First-principles data

[DFT (LDA)] InNiGe [F-43m], (110) surface, 10.4 Å film (remark: doubtful: it includes the strain energy of another functional's geometry): specific surface energy = 1.21 J/m²
[PET-OMAD-S (machine-learned potential)] (010) BaAg surface [Pnma], film 9.7 angstroms in thickness: specific surface energy = 0.42 J/m²
[DFT-HSE06] (101) Sc3Pt2In surface [P4/mmm], film 6.3 angstroms in thickness (remark: doubtful: it includes the strain energy of another functional's geometry): specific surface energy = 1.52 J/m²
[PET-OMat-S+D3(BJ) (machine-learned potential)] (110) SrCaGe surface [F-43m], film 10.4 angstroms in thickness: specific surface energy = 0.71 J/m²
[PET-OMat-S (machine-learned potential)] (110) Ti2Nb2CN3 surface [P4mm], film 4.3 angstroms in thickness: specific surface energy = 1.10 J/m²
[PET-OMat-S (machine-learned potential)] (0001) Ni2Sn3 surface [P63/mmc], film 6.2 angstroms in thickness: specific surface energy = 0.67 J/m²
[DFT-HSE06] (100) Nb5In2 surface [C2/m], film 5.0 angstroms in thickness (remark: doubtful: it includes the strain energy of another functional's geometry): specific surface energy = 2.08 J/m²
[DFT-PBEsol] (100) Fe3Pt2Ni surface [C2/m], film 19.2 angstroms in thickness: specific surface energy = 1.77 J/m²